Simulation summary

According to r²SCAN, the As–vacancy pair in C (space group Fd-3m) has an association energy (As<sub>C</sub><sup>•</sup> + Vac<sub>C</sub><sup>×</sup> → (As<sub>C</sub>-Vac<sub>C</sub>)<sup>•</sup>, positive if bound) of 5.52 eV, an association energy (As<sub>C</sub><sup>•</sup> + Vac<sub>C</sub>′ → (As<sub>C</sub>-Vac<sub>C</sub>)<sup>×</sup>, positive if bound) of 7.08 eV and an association energy (As<sub>C</sub><sup>•</sup> + Vac<sub>C</sub>′′ → (As<sub>C</sub>-Vac<sub>C</sub>)′, positive if bound) of 10.30 eV.

At the r2SCAN+rVV10 level, the (011) surface of Pr6RuBr10 (space group P-1) (ending in Br over Br (out of PrBr), Br, Pr, Pr (out of PrBr) and PrBr) shows an outward relaxation of surface Br atoms relative to the slab center of 0.06 Å.

According to HSE, a random alloy of HfS0.481Se1.519 (space group P-3m1) has a theoretical E<sub>g</sub>^SOC of 1.16 eV, a lowest direct bandgap E<sub>g</sub>^dir at the computed k-points of 2.35 eV, a theoretical bowing parameter b of the energy gap of 0.12 eV and a SOC-corrected bandgap bowing parameter of 0.19 eV.

At the r2SCAN+rVV10 level, the (110) surface of Mg4Te3S (space group Pmn21) (ending in Te over Mg and Te, from the bulk band edges) shows a CBM depth below vacuum of 3.2 eV.

According to r²SCAN, a hole trapped by its own lattice distortion in HfOS (space group P2<sub>1</sub>3) (remark: no self-trapped carrier was found) has a polaron self-trapping energy of 0.00 eV.

According to HSE, N on O's site in K3Cd2SbO6 (space group C2/m) (site 4i at 0.27 0 0.69) has a charge-state transition level (+/0) referenced to the VBM of 1.02 eV, a charge-state transition level (+/0) under the CBM of 2.31 eV, a charge-state transition level (0/−) referenced to the VBM of 2.03 eV and a charge-state transition level (0/−) under the CBM of 1.30 eV.

According to r2SCAN+rVV10, the monoclinic InSe(001) surface (Se-terminated, with In beneath, from the bulk band edges) has an E<sub>vac</sub> − E<sub>VBM</sub> of 5.5 eV.

According to r²SCAN, the WMn<sub>2</sub>B<sub>4</sub>(112) surface (space group Immm) (B-terminated, with MnB beneath) has a work function φ of 4.8 eV.

At the r2SCAN with HSE06 band edges level, a Na-on-Mg antisite defect in Na<sub>2</sub>MgSi<sub>5</sub>O<sub>12</sub> (space group P2/c) (remark: further charges may be stable) shows a charge-state transition level (0/−) referenced to the VBM of 1.35 eV and a charge-state transition level (0/−) under the CBM of 5.65 eV.

According to r²SCAN, a vacant Sc site neighboring Al incorporated on the Sc sublattice in cubic Sc<sub>2</sub>O<sub>3</sub> has a metastable charge-state transition level (0/−) referenced to the VBM of 1.29 eV, a metastable charge-state transition level (−/2−) referenced to the VBM of 1.04 eV and a metastable charge-state transition level (2−/3−) referenced to the VBM of 1.15 eV.

According to r2SCAN+rVV10 with HSE06 band edges, S incorporated on the Cl sublattice in TaI<sub>2</sub>Cl<sub>2</sub> (space group Immm) has a ZPL (h⁺ capture at q = -1) of 1.16 eV, a lattice relaxation energy for hole capture by the -1 charge state of 0.39 eV, a mean phonon energy ħω for hole capture at q = -1 of 19 meV, a lower bound to the Huang-Rhys S factor for hole capture at a centre in charge state -1 of 21.1, a classical energy barrier for hole capture by multiphonon emission at charge -1 of 0.38 eV and a photoluminescence peak energy for radiative recombination of a valence-band hole with the defect in charge state -1 of 0.77 eV.

At the HSE level, Sc incorporated on the Hf sublattice in monoclinic HfO<sub>2</sub> (space group P2<sub>1</sub>/c) (remark: the host may rearrange around Sc_Hf(+1); shallow levels aren't counted) shows a most positive stable charge state of 1 e.

According to r²SCAN, a statistically disordered mixed crystal of Co<sub>0.25</sub>Sc<sub>0.75</sub>Pt<sub>3</sub> (space group Pm-3m) has a mean magnitude of m<sub>s</sub>(Co) inside atomic spheres of 2.42 μ_B and a mean magnitude of m<sub>s</sub>(Pt) inside atomic spheres of 0.10 μ_B.

According to r²SCAN, the CaRu<sub>2</sub>GeP(103) surface (space group I4mm) (Ru-terminated, with P beneath) has a work function φ of 3.9 eV.

According to r2SCAN with HSE06 band edges, Mg incorporated on the Ga sublattice in SrGa<sub>2</sub>O<sub>4</sub> (space group P2<sub>1</sub>/c) (4e Wyckoff site, (x, y, z) = (0.4, 0.63, 0.59)) has a charge-state transition level (0/−) referenced to the VBM of 1.56 eV and a charge-state transition level (0/−) under the CBM of 2.97 eV.

At the r2SCAN+rVV10 level, the Cu<sub>2</sub>ZnSnTe<sub>3</sub>Se(010) surface (space group Cm) (terminated by half a plane of CuTe, with CuTe beneath) shows a work function φ of 5.2 eV.